Calculated properties

1. amorphous SiO2 with 4.1 OH per nm², reaction [CHO2]* + MoO2Cl2 → Cl* + [CHO2]MoO2Cl at a full inhibitor layer of HCOOH (bound by HCOOH + OH* → CHO2* + H2O; 4.1 per nm²), less one molecule per cell,, 1.45 nm² cell: ωB97M-V//r2SCAN+rVV10 (remark: not checked against measurements; one patch of a glass that a learned potential made; the slab has a lower form) transition-state energy referenced to the reactants at infinite separation 0.59 eV, Ea from the adsorbed state 1.65 eV, reaction energy to the adsorbed products, relative to the separated reactants -0.24 eV, overall energy change of reaction from isolated reactants to isolated products 0.38 eV
2. a-InGaZnO₄ obtained at a quenching rate of 270 K ps⁻¹, Zn atom (neighbours O at 1.92, 1.94 and 2.03 Å; H at 1.59 Å; nearest metal Zn at 2.82 Å; 1.59 Å from the defect) at interstitial H (charge -1; as H on metal; nearest metals Zn at 1.6 Å, In at 1.8 Å, Zn at 3.0 Å, Ga at 3.2 Å and In at 3.3 Å): HSE06 ΔSCF on r2SCAN geometries (remark: not checked against measurements; a learned potential made the glass; usually not the lowest form at this charge; includes a lasting rearrangement of the glass; without the cell's charged background, about 0.2 eV higher per unit of positive charge) Zn 2p binding energy relative to the average for zinc in the defect-free film -0.75 eV
3. ruthenium (0001) bearing a complete H adlayer in the fcc positions, C atom (in C4H9O; bonded to 2 H and 2 C; one of 2 alike) of reacted butanal (turned into C4H9O (with H from the slab, on Ru)), coverage 0.99 per nm²: RPBE ΔSCF on r2SCAN+rVV10 geometries (remark: its lab check passed, but had no case like this; other products may be lower; the hole is probably overscreened in this small cell) C 1s core-level binding energy relative to EF (calibrated against one experimental peak) 284.71 eV
4. Si-I, Cu-B pair (Cuᵢ–B_Si), charge 0, C3v symmetry: PBEsol at r2SCAN's lattice (remark: further local modes may be missing) shortest defect bond length d_B-Si from a single-k-point calculation in the 64-site supercell 2.069 Å
5. hydroxylated m-HfO₂(1̄11) with terminal and bridging OH coverages of 2.3 and 2.3 nm⁻², I atom (in HfI3; bonded to Hf) of reacted HfI4 (split into HfI3 (on Hf and O) and I (on Hf)), coverage 0.76 per nm²: PBEsol ΔSCF on r2SCAN+rVV10 geometries (remark: not checked against measurements; other products may be lower) I 3d5/2 binding energy minus that of I bonded to Hf in gaseous HfI₄ -2.02 eV